Computed values

DFT (r2SCAN) gives tetragonal V₂Pd₉Cu (space group P4/mmm) an average Bader volume per V atom of 9.9 Å³, an average Bader volume per Pd atom of 15.7 Å³ and an average Bader volume per Cu atom of 11.6 Å³.
DFT (r2SCAN) gives monoclinic Ca₃Rh₄Sn₂ (space group C2/m) an orbital-resolved DOS at EF for Ca 3d (eV⁻¹ per Ca atom) of 0.21, an orbital-resolved DOS at EF for Rh 4d (eV⁻¹ per Rh atom) of 0.73, an orbital-resolved DOS at EF for Sn 5s (eV⁻¹ per Sn atom) of 0.053 and an orbital-resolved DOS at EF for Sn 5p (eV⁻¹ per Sn atom) of 0.59.
DFT (r2SCAN) gives rhombohedral Li₅Au₅Ge₂ (space group R3̄m) an average Bader volume per Li atom of 3.6 Å³, an average Bader volume per Au atom of 29.0 Å³ and an average Bader volume per Ge atom of 17.8 Å³.
r2SCAN+rVV10 gives K3PrTb2Se6 (space group C2/m) an average volume per atom of 29.4 Å³ per atom.
DFT (r2SCAN) predicts that hexagonal La₃Pd₂Ga₃ (space group P6̄2m) has an ε2^inter(3 eV) of 8.8 and an ε2^inter(5 eV) of 6.9.
DFT (r2SCAN) predicts that orthorhombic RhPd₆Pt₅ (space group Immm) has a net spin moment of 0.45 μB/atom.
DFT (r2SCAN) gives hexagonal ErRh₃B₂ (space group P6/mmm) a reflectivity (450 nm) of 47 %, a reflectivity (550 nm) of 55 %, a reflectivity (633 nm) of 58 % and a reflectivity (650 nm) of 59 %.
r2SCAN+U+rVV10 gives K2MnCl4 (space group P21/c) a minimum Mn–Cl interatomic distance of 2.35 angstrom and a minimum K–Cl interatomic distance of 3.07 angstrom.